Calculated properties

At the DFT-PBEsol level, the V_In (q = 0) defect (site 4 of 4) in In2AlPAs2 in P1, No. 1 (pure-element reservoirs, 24-atom supercell) (remark: doubtful) shows a formation energy of 3.57 eV.

At the DFT-HSE06 level, the O_i (q = 0) defect in Pd5Au2Sb in C2/m, No. 12 (pure-element reservoirs, 32-atom supercell) (remark: doubtful: it includes the strain energy of another functional's geometry) shows a formation energy of 1.26 eV.

According to r2SCAN+rVV10, the Te_Sb (q = 0) defect (site 2 of 2) in BiSb2GaTe6 in P1, No. 1 (pure-element reservoirs, 30-atom supercell) (remark: doubtful: it includes the strain energy of another functional's geometry) has a formation energy of 0.78 eV.

At the LAK level, a neutral Ar interstitial in rock-salt PbSe in Fm-3m (32-atom cell, Pb-rich) (remark: doubtful: it includes the strain energy of another functional's geometry) shows a formation energy of 3.32 eV.

According to r2SCAN+D4, the P_i (q = 0) defect in In7GaP4As4 in Pmm2, No. 25 (pure-element reservoirs, 32-atom supercell) has a formation energy of 2.81 eV.

At the DFT-HSE06 level, the V_Te (q = 0) defect (site 2 of 2) in Bi3Te2Se in P-3m1, No. 164 (pure-element reservoirs, 36-atom supercell) (remark: doubtful: it includes the strain energy of another functional's geometry) shows a formation energy of 1.77 eV.

According to r2SCAN+rVV10, the V_O (q = 0) defect (next to 1 As and 1 Mn) in H2MnAsO5 in C2/c, No. 15 (pure-element reservoirs, 36-atom supercell) (remark: not the ground state) has a formation energy of 2.74 eV.

At the DFT-r2SCAN level, the I_i (q = 0) defect in Cs5Br3I2 in C2/m, No. 12 (pure-element reservoirs, 30-atom supercell) shows a formation energy of 0.46 eV.

At the DFT (LDA) level, the V_As (q = 0) defect in Ga4AsSb3 in P-4m2, No. 115 (pure-element reservoirs, 32-atom supercell) (remark: doubtful: it includes the strain energy of another functional's geometry) shows a formation energy of 3.24 eV.

At the SevenNet-l3i5 (machine-learned potential) level, neutral antisite vanadium on the titanium sublattice (site 2 of 4) in ZrTi4VN6 in P1, No. 1 (pure-element reservoirs, 36-atom supercell) shows a formation energy of 1.42 eV.

At the DFT (LDA) level, the V_Pt (q = 0) defect (10-fold site) in YPt5As in P4/mmm, No. 123 (pure-element reservoirs, 28-atom supercell) shows a formation energy of 1.33 eV.

According to SCAN, the V_Sn (q = 0) defect (3-fold site) in PbSn2ZnS4 in Cm, No. 8 (pure-element reservoirs, 32-atom supercell) (remark: doubtful: it includes the strain energy of another functional's geometry) has a formation energy of 1.74 eV.

At the BLYP level, the V_N (q = 0) defect in Ti4SnBiN2 in P-6m2, No. 187 (pure-element reservoirs, 32-atom supercell) (remark: doubtful: it includes the strain energy of another functional's geometry) shows a formation energy of 4.02 eV.

At the SevenNet-l3i5 (machine-learned potential) level, the In_Al (q = 0) defect (site 2 of 4) in InAl4P4As in R3m, No. 160 (pure-element reservoirs, 40-atom supercell) shows a formation energy of 0.84 eV.

At the r2SCAN+SOC level, the Xe_i (q = 0) defect in La8Si5As in I-4, No. 82 (pure-element reservoirs, 28-atom supercell) (remark: doubtful: it includes the strain energy of another functional's geometry) shows a formation energy of 4.06 eV.

At the DFT-r2SCAN level, the V_Hg (q = 0) defect (site 4 of 4) in Mg2CdHg4Te7 in R3m, No. 160 (pure-element reservoirs, 42-atom supercell) shows a formation energy of 2.03 eV.

According to DFT-HSE06, the V_Y (q = 0) defect in Mg3Y3PdGa2 in P31m, No. 157 (pure-element reservoirs, 27-atom supercell) (remark: doubtful: it includes the strain energy of another functional's geometry) has a formation energy of 3.69 eV.

At the DFT-HSE06 level, a neutral Sr interstitial in Sr2Cu4ZnSi3 in P-4m2 (30-atom cell, from the pure elements) (remark: doubtful: it includes the strain energy of another functional's geometry) shows a formation energy of 4.43 eV.

According to MACE-MPA-0 (machine-learned potential), the V_Ru (q = 0) defect in Y5RuIn4 in P4/mmm, No. 123 (pure-element reservoirs, 40-atom supercell) has a formation energy of 0.88 eV.

At the MS-B86bl level, a neutral Mg-on-Sb antisite (site 3 of 3) in MgLa2Ni3Sb4 in P-4m2 (30-atom cell, from the pure elements) (remark: doubtful: it includes the strain energy of another functional's geometry) shows a formation energy of 2.08 eV.

At the DFT-r2SCAN level, the V_Se (q = 0) defect (site 6 of 6) in Mg3CdZn2Se6 in Cm, No. 8 (pure-element reservoirs, 36-atom supercell) shows a formation energy of 4.25 eV.

At the DFT-r2SCAN level, the V_Mn (q = 0) defect in MnFeAl2 in Cmcm, No. 63 (pure-element reservoirs, 32-atom supercell) (remark: doubtful) shows a formation energy of -0.83 eV.

At the MACE-MPA-0+D3(BJ) (machine-learned potential) level, a neutral S vacancy (next to 3 Cd and 1 Mg) in Mg2Cd3HgS6 in Cm (36-atom cell, from the pure elements) shows a formation energy of 2.82 eV.

At the r2SCAN+rVV10 level, the V_Bi (q = 0) defect in Ge2BiGaTe5 in R3m, No. 160 (pure-element reservoirs, 36-atom supercell) (remark: doubtful) shows a formation energy of 1.42 eV.